DFT results

formula; space group; functional; mean bond length between the Sb site and its 12 nearest neighbours [Å]
monoclinic Ag9 Au1 In1 Sb1; No. 6; DFT (PBEsol); 2.950
AgInSb2; C2/m; DFT (PBE); 3.357